Calculated properties

Compound	Symmetry	System	Functional	Remark	Result
AlRu	Pm-3m	freestanding 1.81-nm-thick (111)-oriented thin film, 21 atomic layers, both faces Al-terminated, 300 K, current along [1-21]	RPBE on rescaled r2SCAN geometries	not checked against measurements	G_ball/W 18.7 G₀/nm; ballistic conductance per unit cross-sectional area 0.790 ×10¹⁵ S/m²; ratio of ballistic conductance per cross-sectional area to that of the bulk 0.594; conductivity ratio σ/σ_bulk assuming equal, constant relaxation times 0.347
interstitial F in amorphous In-Ga-Zn-O with an In:Ga:Zn atomic ratio of 3:2:1	-	at a site where it rests at charge -1 as a fluoride ion, with F bonded to In at 2.14 Å, In at 2.26 Å, Ga at 2.31 Å, Fermi level at the conduction band minimum, against ½F2	HISS	a learned potential made the glass; not checked against measurements; one site in one model	formation energy of the defect in the -1 charge state -3.01 eV
gaseous SnCl3(NSi2H6)	-	name: trichloro(disilylamido)tin	ωB97X-D3(BJ)	-	net Hirshfeld charge on the Sn atom 0.61 e; per-atom Cl Hirshfeld charge -0.15 e; Hirshfeld charge on the disilylamido ligand -0.17 e
zinc-blende SiGe	F-43m	Cu on Si's site, an ordered alloy, in its lowest form at each charge	HSE	the spin is unsure; it may have changed its form; not checked against measurements	formation enthalpy change of the defect in charge state 0 with uniaxial loading along [110] to -1% strain, preferred orientation -119 meV; formation enthalpy change of the defect in charge state 0 with uniaxial loading along [110] to +1% strain, preferred orientation -82 meV
β-Si3N4(0001) slab carrying 6.0 OH and 6.0 NH surface groups per nm²	-	reaction O-H* + MoO2Cl2 → O-MoO2Cl* + HCl at a full inhibitor layer of bis(dimethylamino)dimethylsilane (bound by SiMe2(NMe2)2 + H* → SiC4H12N* + C2H7N; 2.0 per nm²), less one molecule per cell,, 1.50 nm² cell, gas at 10 Pa	transition-state theory on r2SCAN+rVV10	not checked against measurements; the slab has a lower form; with estimated vibrations	log10(net TOF / s⁻¹) at 250 °C, without competing reactions -0.6; log10(net TOF / s⁻¹) at 400 °C, without competing reactions -0.5; log10(net TOF / s⁻¹) at 550 °C, without competing reactions -0.4
carbon at the Σ5 [001](210) symmetrical tilt grain boundary in fcc rhodium	-	interstitial, 3.1 solute atoms per nm²	LAK + Landauer transport	the same calculation in r2SCAN missed its lab check on pure metals' clean boundaries	RA_doped − RA_clean 0.066 fΩ m²; area-specific resistance 0.368 fΩ m²; R̄ 46.6 %; ballistic Landauer conductance per unit area 1.266 ×10¹⁵ S/m²
reaction Al(CH3)3* → Al(CH3)2* + CH3* on Al/Sc-terminated Al3Sc(111) precovered with 8.6 Cl per nm²	-	1.16 nm² cell	RPBE//rev-vdW-DF2	the reactant is unbound in this method, so this means little	intrinsic activation energy of the surface step, from the adsorbed reactant 1.69 eV
pristine Co(0001)	-	N atom (in H5NSi3; bonded to 3 Si, and to Co of the surface) of reacted trisilylamine (split into H8NSi3 (on Co) and H (on Co)), coverage 1.19 per nm²	r2SCAN+rVV10	other products may be lower	N-Si bond length (min) 1.78 Å; N-Si bond length (max) 1.79 Å; adsorbate–surface N–Co bond length 2.23 Å; vertical offset Δz from the highest non-H atom of the pre-adsorption surface 2.2 Å
RhSi	Pnma	unsupported nanowire of diameter 0.75 nm with its axis along [010], made, 10 atoms per repeat, as Rh5Si5	r²SCAN	magnetic here, unlike the bulk, perhaps spuriously; functionals differ widely on its moments; its moments gain little, and may vanish with more k-points	maximum atomic magnetic moment 0.20 μ_B; minimum local magnetic moment (negative if antiparallel to the largest) -0.02 μ_B; signed sum of atomic magnetic moments in the 10-atom cell 0.34 μ_B
free-standing monolayer 1H-MoSe2 with a vacancy of one Mo and all its six Se neighbours	-	in a periodic sheet of 74 atoms	r2SCAN+rVV10	-	E_HOMO − E_vac -5.34 eV; LUMO level (vacuum level = 0) -5.01 eV
amorphous HfO2 with 6.7 OH per nm²	-	reaction O-[C4H12NSi]* + Ru(EtCp)2 → O-Ru(EtCp)* + [C4H12NSi]EtCp (Ru(EtCp)2 = bis(ethylcyclopentadienyl)ruthenium) at a full inhibitor layer of bis(dimethylamino)dimethylsilane (bound by SiMe2(NMe2)2 + H* → SiC4H12N* + C2H7N; 1.7 per nm²), 1.19 nm² cell, gas at 10 Pa	transition-state theory on HSE06-D3(BJ)//r2SCAN+rVV10	not checked against measurements; from a constrained structure, not a true saddle; one patch of a glass that a learned potential made; with estimated vibrations	base-10 logarithm of the unimolecular rate constant from the adsorbed state in s⁻¹ at 250 °C -40.5
BuNH2 adsorbed on TiN(111), with a full layer of NH in the places of the next N	-	coverage 1.08 per nm², intact	vdW-DF2	not checked against measurements; an idealized termination	binding energy to the surface (negative if bound) -0.49 eV
costibite CoSbS	Pmn21	r2SCAN structure, axes a < b < c	GGA-PBEsol	it has a gap, or nearly one, in some functional, so may be no metal	ballistic conductance per unit area across the (111) plane 0.0864 ×10¹⁵ S/m²
bare Pnma-NiSi(010) (shortest cell edge along b)	-	Si atom (bonded to 3 H and Cl, and to Si of the surface) of intact adsorbed SiH3Cl, coverage 0.89 per nm²	r2SCAN ΔSCF on r2SCAN+rVV10 geometries	not checked against measurements; the thin slab distorts; the surface is metastable, as it has a lower form; partly dissociated, with a bond stretched by over 18%; at best metastable, as a reacted form is lower	Si 2p3/2 core-level shift with respect to gaseous SiH3Cl (its Si bound to 3 H and Cl) after addition of the adsorbate-free surface work function -3.17 eV; initial-state part of the Si 2p3/2 shift (relative to Si bonded to 3 H and Cl in gaseous SiH3Cl, after adding the adsorbate-free surface's work function) 0.50 eV; final-state (screening) part of the Si 2p3/2 shift (relative to Si bonded to 3 H and Cl in gaseous SiH3Cl, after adding the adsorbate-free surface's work function) -3.67 eV
bulk iridium	Fm-3m	etch reaction Ir(s) + 3 Hacac(g) → Ir(acac)3(g) + 1.5 H2(g)	r2SCAN+rVV10	-	overall reaction energy, normalised to the number of atoms removed 1.27 eV
the gas-phase ligand exchange Rh(cod)Cp + AlH3 → RhH(cod) + AlH2Cp	-	cod: 1,5-cyclooctadiene	r2SCAN-D4//ωB97X-D3(BJ)	not checked against measurements	reaction enthalpy ΔHr (298 K) 117.1 kJ mol⁻¹